Computed values

[GAM] Rb2Li4UO6 (P-3m1) (remark: doubtful): hole effective mass (harmonic mean over directions) = 2.191 mₑ
[HLE17] PbHfSr2O6 (R3) (remark: doubtful): hole effective mass (harmonic mean over directions) = 2.407 mₑ
[PBEsol] TaScO4 (I4_1/a), at 20 GPa (remark: doubtful): hole effective mass (harmonic mean over directions) = 1.248 mₑ
[LDA] CdPb2ZnO4 (Imm2), at 7.5 GPa (remark: doubtful): hole effective mass (harmonic mean over directions) = 0.548 mₑ
[PBEsol] Cd2RaP2 (P-3m1): hole effective mass (harmonic mean over directions) = 0.138 mₑ
[r2SCAN+D3(BJ)] In2Te2S3 (C2/m): hole effective mass (harmonic mean over directions) = 0.246 mₑ
[rev-vdW-DF2] SnPSe (Pnna), -3% biaxial strain in the (001) plane: hole effective mass (harmonic mean over directions) = 0.548 mₑ, strain energy per atom = 11.18 meV/atom, average of the two in-plane principal stresses (tension taken as positive) = -2.253 GPa
[PBEsol] NaLaIn2I6 (R3): hole effective mass (harmonic mean over directions) = 1.098 mₑ, isotropic shear modulus μ (Hill approximation) = 3.07 GPa, Hill Young's modulus E_H = 8.56 GPa, elastic stiffness coefficient c11 = 19.96 GPa, elastic stiffness coefficient c12 = 15.38 GPa
[r2SCAN] AgCsF6 (R-3) (remark: doubtful): hole effective mass (harmonic mean over directions) = 7.543 mₑ
[HSE12s] TiMnF6 (P-1) (remark: doubtful): hole effective mass (harmonic mean over directions) = 1.659 mₑ
[mBJ] ordered ZnS0.6Se0.4 (R3m), -2.25% uniaxial strain along [0001], other dimensions held: hole effective mass (harmonic mean over directions) = 0.568 mₑ
[vdW-DF2] ZnMg3STeSe2 (Amm2): hole effective mass (harmonic mean over directions) = 0.462 mₑ, isotropic shear modulus μ (Hill approximation) = 17.71 GPa, Hill Young's modulus E_H = 46.38 GPa, Poisson's ratio (Voigt–Reuss–Hill average) = 0.309, polycrystalline longitudinal sound velocity = 4.366 km s⁻¹
[r2SCAN] Hg2PdK2Cl8 (C2/m), +3% biaxial strain in the (100) plane, other dimensions held (remark: doubtful): hole effective mass (harmonic mean over directions) = 5.170 mₑ
[PBEsol] YBO2Se (Cmc2_1), +2.4% uniaxial strain along [010], other dimensions held (remark: doubtful): hole effective mass (harmonic mean over directions) = 0.666 mₑ
[rVV10] C19Cr2Fe3O19Sb2 (P-1), -3% uniaxial strain along [010], other dimensions held (remark: doubtful: the cell isn't fully relaxed): hole effective mass (harmonic mean over directions) = 3.838 mₑ, strain energy per atom = 1.196 meV/atom, σ_uniaxial (tensile > 0) = -0.838 GPa
[r2SCAN] SnS2 (Fd-3m), at 2 GPa: hole effective mass (harmonic mean over directions) = 0.791 mₑ